Relaxed structures from a DFT study of N on O's site near the interface of amorphous Al2O3 on amorphous InGaZn4O7

They can include metastable forms and reference structures, such as a clean host or a free molecule. Learned potentials proposed many of the starting structures, and made any amorphous part.

A periodic cell (Al104Ga22In22NO309Zn88, charge -1), relaxed in HSE06:
546
Lattice="11 11 0 -11 11 0 0 0 25.5228" pbc="T T T"
Zn 3.578 4.391 0.042
Al -7.375 12.348 0.015
Al 3.62 12.347 0.016
Zn 3.557 15.402 0.039
O -2.437 18.759 0.14
Zn 0.565 1.337 0.206
O -2.437 7.754 0.162
Zn 0.557 12.347 0.161
O -5.466 14.904 0.162
O 5.512 14.884 0.156
Al -0.309 4.586 0.328
Zn 2.238 6.971 0.347
Zn 5.084 8.634 0.345
Al -0.312 15.59 0.334
Zn -0.485 7.905 0.432
Zn -5.916 8.622 0.355
Zn 2.204 18 0.403
O 6.999 9.726 0.541
Ga -4.357 11.488 0.497
Ga 6.643 11.492 0.492
Zn -0.491 18.92 0.458
O -3.994 9.721 0.557
In -3.426 5.82 0.661
In -3.435 16.815 0.662
O 3.193 8.844 0.753
O -7.795 8.85 0.763
O 2.988 5.615 1.414
O -4.995 7.198 1.406
O 5.982 7.205 1.384
Zn -2.381 13.285 1.414
Zn 8.629 13.273 1.419
O 2.989 16.617 1.422
O 3.964 12.848 1.676
O -7.033 12.863 1.672
O -0.559 1.555 1.834
O -0.563 12.542 1.796
O -3.216 3.962 2.05
O -0.13 4.482 2.111
O 0.863 7.601 2.094
In -3.262 8.444 2.101
In 7.745 8.44 2.077
O -4.134 12.344 2.1
O 6.864 12.354 2.098
O -3.209 14.949 2.077
O -0.119 15.465 2.112
O 0.879 18.608 2.102
In 5.732 14.195 2.242
In -5.261 14.193 2.259
Zn 4.457 6.528 2.366
Zn 4.451 17.525 2.38
O -2.368 6.57 2.538
O -2.429 17.554 2.491
Zn 1.364 5.7 2.569
Zn -8.622 8.918 2.625
Zn 2.369 8.898 2.588
Zn 1.355 16.705 2.606
Zn -0.306 10.885 2.754
Zn 10.774 10.884 2.814
O -1.465 9.341 2.924
O -9.292 10.709 2.911
O -1.457 20.38 2.856
O 1.672 10.681 3.018
Ga -7.939 11.966 3.032
Ga 3.053 11.962 3.031
Zn 0.33 13.771 3.145
Zn 0.341 2.794 3.154
O 4.852 4.868 3.281
O 4.91 15.877 3.283
Zn -0.506 7.7 3.547
In -2.059 4.817 3.63
O -7.199 7.921 3.624
O 3.778 7.916 3.608
O -4.037 9.584 3.623
O 6.923 9.593 3.569
In -2.024 15.842 3.636
Zn -0.493 18.747 3.594
O 2.187 2.455 3.787
Zn 6.278 11.64 3.848
O 2.185 13.441 3.78
O -6.599 11.038 3.857
O 4.375 11.014 3.855
Zn -4.695 11.659 3.869
O 5.533 13.547 4.348
O 1.957 5.464 4.444
Zn -5.7 8.939 4.434
Zn 5.288 8.932 4.432
O -5.422 13.567 4.352
O 2.06 16.436 4.43
Ga 8.609 9.994 4.508
In 3.441 3.856 4.634
Ga -2.36 10.013 4.582
In 3.495 14.826 4.616
O -0.787 3.395 4.682
O -0.731 11.151 4.748
O -0.79 14.306 4.696
Zn -5.227 5.713 4.819
O 10.25 11.128 4.784
Zn -5.251 16.692 4.796
O -0.825 17.173 4.836
O 0.915 8.39 4.876
O 0.922 19.364 4.918
O -1.035 6.304 5.006
Zn 2.598 7.317 5.069
Zn 1.03 10.344 5.093
Zn 2.602 18.314 5.091
O -3.407 5.007 5.282
O -3.318 11.434 5.345
O 7.659 11.391 5.333
O -3.408 16.08 5.259
Zn -10.134 10.247 5.45
O -4.648 7.362 5.548
O 6.227 7.367 5.548
O -2.051 19.463 5.452
In 0.385 4.829 5.734
Zn -6.777 11.429 5.748
Zn 4.219 11.435 5.749
In 0.467 15.765 5.689
O -2.075 8.622 5.756
Ga -2.875 6.859 5.895
Zn 9.395 12.507 5.936
Zn -1.563 12.598 5.886
Ga -3.013 17.887 5.969
O -6.361 15.636 6.083
O 4.671 15.636 6.082
O -5.869 9.745 6.189
O 5.111 9.746 6.194
O 2.363 11.178 6.215
In -4.552 14.223 6.188
In 6.437 14.218 6.188
O -8.623 11.196 6.254
In -0.267 7.943 6.599
In -0.354 18.795 6.621
O 1.799 3.582 6.68
O 1.861 14.528 6.66
O 3.196 7.739 6.851
O -7.74 7.751 6.861
Zn -4.356 10.835 6.911
Zn 6.62 10.836 6.92
O -5.65 12.465 7.003
O 5.333 12.47 7.007
Zn 1.517 1.664 7.061
Zn 1.513 12.634 7.062
O 8.167 13.422 7.143
O -2.818 13.457 7.141
Zn -5.687 8.133 7.221
Zn 5.215 8.129 7.215
O 0.551 6.153 7.417
O 0.667 17.073 7.387
O 0.643 20.443 7.438
Zn -8.279 9.566 7.497
Zn 2.676 9.582 7.494
O -0.312 1.451 7.599
O 0.696 9.402 7.612
O -0.313 12.463 7.597
O -2.265 6.913 7.719
N -2.168 17.935 7.694
Zn 4.708 5.147 7.973
Zn 4.698 16.112 7.973
O 6.269 15.04 8.202
O -4.716 15.089 8.175
Zn 2.343 17.767 8.232
Zn 2.302 6.79 8.255
Zn -1.303 2.844 8.548
Ga 1.984 3.842 8.532
O -5.387 6.761 8.53
O 5.601 6.802 8.529
O -4.222 9.684 8.461
O 6.81 9.795 8.511
Ga 1.964 14.842 8.512
Zn -6.756 12.185 8.575
Zn 4.226 12.173 8.585
Zn -1.29 13.866 8.559
Zn 0.004 10.843 8.669
Zn 0.009 21.804 8.659
Zn -3.677 5.63 8.829
Zn -3.987 13.421 8.824
Zn 6.99 13.356 8.815
Zn -3.612 16.693 8.761
O -7.166 10.304 8.928
O 3.809 10.295 8.91
O -8.437 13.125 8.9
O 2.554 13.125 8.914
Zn -0.801 16.758 8.878
Zn -0.736 5.715 8.965
In 8.33 8.519 9.042
O 3.13 5.128 9.11
In -2.675 8.52 9.119
O 3.135 16.102 9.125
O -2.197 4.462 9.339
O 0.413 4.008 9.434
O 0.388 15.006 9.402
O -2.223 15.445 9.378
O -1.51 10.118 9.733
O 9.502 10.109 9.742
O 2.386 18.745 9.845
O 2.388 7.724 9.886
O -5.313 12.427 9.928
O 5.668 12.415 9.938
Zn -5.288 10.255 10.096
Zn 5.734 10.265 10.137
O -2.439 13.034 10.095
O 8.565 13.038 10.085
O -9.82 10.954 10.242
O -0.525 7.106 10.289
O 1.167 10.974 10.269
O -0.482 18.043 10.309
O -3.449 7.098 10.406
Zn -5.463 7.28 10.393
Zn 5.562 7.294 10.404
O -3.452 18.147 10.422
In -8.139 9.615 10.701
In 2.854 9.621 10.691
Ga -2.444 11.373 10.847
Ga 8.573 11.366 10.843
In -8.861 12.686 10.975
In 2.138 12.702 10.988
Ga -2.568 3.672 11.11
Ga 1.109 7.262 11.085
Ga -2.582 14.683 11.119
Ga 1.143 18.246 11.072
Zn 3.487 5.111 11.23
O -6.225 8.845 11.244
O 4.773 8.862 11.245
Zn 3.488 16.092 11.233
Zn 0.384 15.428 11.35
Zn 0.414 4.402 11.397
Zn -0.212 9.974 11.406
O -3.845 10.416 11.409
Ga -5.603 13.471 11.402
Ga 5.408 13.466 11.409
O -4.4 14.883 11.389
O 6.616 14.883 11.371
Zn -0.213 20.941 11.395
O 7.153 10.481 11.465
O -7.304 14.183 11.499
O 3.712 14.178 11.534
Zn -2.006 6.961 11.724
Zn -1.987 17.965 11.691
O -1.399 4.928 11.85
O -7.521 11.321 11.829
O 3.475 11.322 11.828
O -6.039 6.144 11.943
O 4.954 6.154 11.947
O -1.412 15.93 11.872
O 1.224 19.805 12.045
O 1.719 5.767 12.07
O 1.204 8.817 12.053
O 1.739 16.756 12.068
O 0.737 2.656 12.164
O -1.209 11.421 12.191
O 9.827 11.424 12.17
O 0.721 13.681 12.153
O -1.593 8.648 12.665
O -1.576 19.648 12.661
Zn -4.521 5.295 12.785
Zn -4.52 16.311 12.785
O -2.526 2.63 12.904
O -2.535 13.634 12.908
Zn -6.255 7.851 12.979
Zn 4.738 7.862 12.976
Zn -3.246 9.588 13.04
Zn 7.764 9.577 13.042
Ga -0.801 1.965 13.124
O -5.378 12.639 13.148
Ga -0.806 12.98 13.121
O 5.621 12.641 13.157
Al -6.887 11.543 13.429
Al 4.106 11.541 13.429
O -2.996 6.24 13.62
O -3.002 17.242 13.636
Zn 0.028 8.588 13.7
Zn 0.043 19.578 13.693
Zn -1.329 5.29 13.8
Zn -1.332 16.298 13.806
O 3.016 7.541 13.892
O 3.026 18.539 13.893
Al 2.018 6.076 14.04
Al 2.027 17.073 14.033
O -4.656 8.331 14.114
O 6.34 8.335 14.113
Ga -3.884 13.428 14.123
Ga 7.122 13.416 14.123
Zn 1.561 13.718 14.146
Zn 4.312 14.249 14.079
Zn -6.687 14.255 14.091
Zn 1.567 2.707 14.154
O 2.737 4.437 14.247
O 0.236 6.681 14.245
O -6.768 9.996 14.348
O 4.227 9.996 14.35
O -7.818 12.667 14.3
O 3.172 12.666 14.297
O 6.195 15.066 14.347
O 2.742 15.437 14.251
O 0.25 17.677 14.255
O 0.19 1.268 14.448
O -0.437 3.759 14.403
O 0.195 12.266 14.43
O -0.444 14.759 14.409
O -4.815 15.072 14.351
O -3.782 10.639 14.627
O 7.224 10.637 14.631
O 1.244 9.642 14.849
O 1.25 20.641 14.843
Al -3.429 7.32 14.978
Al -8.135 8.928 14.953
Al 2.86 8.929 14.954
Al -3.439 18.321 14.984
Al -5.207 9.766 15.261
Al 5.794 9.769 15.258
Al -10.622 11.01 15.569
Al 0.375 11.018 15.564
O -3.205 12.893 15.781
O 7.805 12.889 15.78
O -1.967 7.843 15.852
O -1.981 18.842 15.864
O 4.347 5.691 16.022
O 1.832 6.013 16.003
O -1.279 10.436 15.97
O 9.726 10.431 15.975
Al -2.87 11.187 15.994
Al 8.136 11.182 15.996
O 4.359 16.689 16.023
O 1.853 17.018 16.013
Al -0.228 3.79 16.119
Al 0.201 6.715 16.065
Al -0.228 14.791 16.123
Al -5.103 15.781 16.063
Al 5.903 15.775 16.059
Al 0.222 17.71 16.074
Al 2.969 4.438 16.157
O -4.175 6.375 16.238
O -6.408 14.246 16.173
O 4.595 14.243 16.166
Al 2.979 15.433 16.157
O -4.194 17.381 16.243
O 1.501 3.265 16.275
O 1.501 14.269 16.274
O -0.894 5.434 16.597
O -7.816 8.424 16.599
O 3.178 8.418 16.598
O -5.669 11.167 16.567
O 5.332 11.169 16.563
O -0.881 16.437 16.608
O -4.653 8.899 16.708
O 6.341 8.9 16.707
O -3.601 4.16 16.981
Al -1.266 8.974 16.97
O -3.598 15.168 16.98
Al -1.265 19.968 16.973
O 0.331 8.196 17.072
O -10.077 11.543 17.071
O 0.912 11.552 17.069
Al -6.156 12.785 17.123
Al 4.844 12.784 17.12
O 0.337 19.197 17.072
O -1.144 2.889 17.249
O -1.148 13.892 17.25
Al 3.501 6.495 17.409
Al 3.499 17.491 17.405
Al 1.625 2.006 17.541
Al -2.457 5.378 17.539
Al 1.623 13.011 17.539
Al 7.969 13.545 17.527
Al -3.033 13.551 17.527
Al -2.448 16.378 17.546
O -3.263 11.001 17.734
O 7.738 11 17.735
Al -4.586 7.459 17.798
Al 6.414 7.459 17.797
Al 1.92 8.655 17.836
Al 1.927 19.659 17.839
O 3.07 4.73 17.943
O 3.288 12.537 17.949
O 3.076 15.726 17.943
Al -4.92 10.245 17.982
Al 6.079 10.245 17.978
O -7.709 12.538 17.954
O -4.827 13.345 18.212
O 6.173 13.341 18.211
O -5.987 6.569 18.441
O 5.012 6.571 18.443
O -3.227 6.6 18.573
O 2.41 7.197 18.628
O -3.226 17.6 18.574
O 2.414 18.197 18.628
O -1.511 9.435 18.671
O -1.507 20.434 18.672
O 2.214 10.038 18.843
O 1.095 2.944 18.934
O -8.779 10.038 18.85
O 1.094 13.946 18.934
Al -0.802 3.08 19.101
O -1.838 4.579 19.094
O -5.011 8.823 19.085
O 5.99 8.824 19.084
O -2.207 12.899 19.082
O 8.796 12.898 19.081
Al -0.802 14.08 19.103
O -1.836 15.579 19.101
Al -2.06 11.14 19.237
Al 8.943 11.138 19.237
O -5.909 11.135 19.329
O 5.087 11.134 19.323
Al -7.669 11.342 19.261
Al 3.328 11.341 19.253
Al 2.51 4.187 19.494
Al 2.511 15.189 19.495
Al -5.261 14.1 19.725
Al 5.738 14.099 19.721
O -4.554 4.693 20.053
O 1.135 5.294 20.074
Al -2.822 5.628 20.148
Al -5.813 5.933 20.076
Al 5.186 5.933 20.077
Al -0.995 8.507 20.064
O -7.056 14.107 20.111
O 3.944 14.106 20.108
O -4.553 15.694 20.056
O 1.136 16.298 20.073
Al -0.989 19.508 20.066
O 0.731 8.414 20.152
Al -2.821 16.631 20.152
O 0.736 19.415 20.155
Al 2.027 6.957 20.334
O -0.326 11.256 20.264
O 10.678 11.256 20.264
Al 2.03 17.961 20.337
Al -9.818 10.149 20.431
Al 1.177 10.149 20.425
O -1.668 7 20.461
O -1.664 18 20.462
O 3.568 5.576 20.636
Al -5.952 8.639 20.57
Al 5.046 8.641 20.567
O -3.24 10.812 20.556
O 7.76 10.812 20.554
O 3.569 16.574 20.636
O -8.55 11.42 20.798
O 2.445 11.42 20.79
O -0.474 3.032 20.939
Al -4.891 11.345 20.865
Al 6.108 11.344 20.857
O -0.472 14.032 20.942
O -7.678 8.325 20.977
O 3.318 8.329 20.972
O -5.095 13.068 21.148
O 5.904 13.067 21.145
O -5.141 7.152 21.188
O 5.854 7.155 21.186
Al 0.569 4.359 21.423
Al 0.566 15.365 21.422
O -1.481 9.189 21.642
O -1.476 20.191 21.639
Al -0.253 1.432 21.666
O -5.697 9.983 21.656
O 5.296 9.989 21.651
Al -0.255 12.431 21.666
Al -6.74 13.63 21.849
Al 4.259 13.63 21.845
O 2.188 3.766 22.04
O -2.626 5.546 22.016
O 2.184 14.762 22.034
O -2.626 16.553 22.019
O 1.837 6.638 22.134
O 1.84 17.639 22.138
Al -1.971 7.295 22.184
Al -2.59 10.49 22.223
Al 8.414 10.489 22.22
Al -1.967 18.301 22.184
O -10.054 10.084 22.366
O 0.943 10.081 22.361
Al 3.283 5.332 22.505
O -1.762 12.129 22.524
O 9.236 12.133 22.52
Al 3.281 16.331 22.505
Al -8.653 11.323 22.593
Al 2.347 11.323 22.581
Al -8.013 8.058 22.748
Al 2.983 8.063 22.74
O -7.039 12.147 22.772
O 3.956 12.149 22.769
O -6.284 15.08 22.815
O 4.713 15.077 22.814
O 1.068 1.63 22.921
O 1.067 12.622 22.927
O -0.217 4.815 22.958
O -3.364 7.927 23.004
O 7.633 7.944 22.989
O -4.16 11.323 22.981
O 6.841 11.322 22.983
O -0.217 15.819 22.957
Al -5.02 7.208 23.078
Al 5.979 7.216 23.073
O -6.781 6.814 23.156
O 4.214 6.821 23.156
Al -2.049 4.587 23.338
O -0.562 7.491 23.26
Al -2.045 15.592 23.341
O -0.556 18.495 23.259
Al -0.386 9.304 23.365
Al -5.931 10.556 23.378
Al 5.07 10.56 23.374
O -3.441 14.381 23.392
O 7.555 14.378 23.396
Al -0.38 20.306 23.374
O -7.735 9.834 23.469
O 3.257 9.843 23.469
Al -3.102 12.661 23.543
Al 7.9 12.658 23.543
Al 0.819 6.355 23.645
Al 0.825 17.362 23.657
Al 1.649 3.269 23.769
Al 1.645 14.276 23.764
O -2.037 9.943 23.886
O 8.97 9.95 23.883
Al -4.952 15.222 23.994
Al 6.04 15.214 23.998
O 2.277 5.094 24.081
O -5.243 8.859 24.076
O 5.749 8.865 24.064
O 2.272 16.088 24.077
O -4.455 5.871 24.206
O 1.937 7.869 24.203
O -4.452 16.88 24.195
O 1.948 18.86 24.217
Al -3.299 8.882 24.545
Al 7.704 8.89 24.535
O -7.971 13.747 24.75
O 3.012 13.742 24.757
Al -8.877 9.568 24.99
Al 2.115 9.571 24.983
O 0.402 3.164 25.097
O -1.921 4.742 25.116
O 0.296 9.531 25.074
O -5.948 11.405 25.068
O 5.048 11.409 25.065
O 0.39 14.173 25.082
O -1.925 15.738 25.12
O 0.304 20.529 25.078
O -2.991 12.468 25.263
O 8.012 12.472 25.265
O 0.343 6.156 25.412
O -8.822 11.332 25.423
O 0.336 17.161 25.42
O 2.173 11.322 25.467
